First-principles data

reaction NbO(OH)3(g) + e⁻ → Nb(OH)3⁺(g) + O⁻(g) + e⁻ by CCSD(T)//ωB97X-D3(BJ) (remark: not checked against measurements) -> thermochemical threshold energy at 0 K 12.87 eV
the gas-phase dissociative electron attachment e⁻ + SiMe2(OEt)2 → SiMe2(OEt) + OEt⁻ by r2SCAN-D4//ωB97X-D3(BJ) (remark: not checked against measurements) -> thermochemical threshold energy at 0 K 3.32 eV
gas-phase dissociative ionization e⁻ + Ta(NtBu)H3 → Ta(NtBu)H2 + H⁺ + 2 e⁻ by CCSD(T)//ωB97X-D3(BJ) (remark: not checked against measurements) -> thermochemical threshold energy at 0 K 17.03 eV
the gas-phase ion-pair formation e⁻ + Ta(NtBu)H3 → TaH3⁻ + NtBu⁺ (rearranged) + e⁻ by r2SCAN-D4//ωB97X-D3(BJ) (remark: not checked against measurements) -> thermochemical threshold energy at 0 K 11.42 eV